vertical stack of monolayer HfSe2 (top) and polar monolayer CuInP2Se6 (bottom), cells: √3×√3 on 1×1, rotation: 30°, strained to fit: polar layer, its dipole: toward HfSe2, its contact side: with Cu by rev-vdW-DF2 (remark: not checked against measurements) => vacuum-aligned VBM of HfSe2 (vacuum taken below the polar layer) -5.883 eV, conduction band offset of HfSe2 relative to the polar layer -0.435 eV, HfSe2 CBM referenced to the vacuum level on the polar-layer side -5.396 eV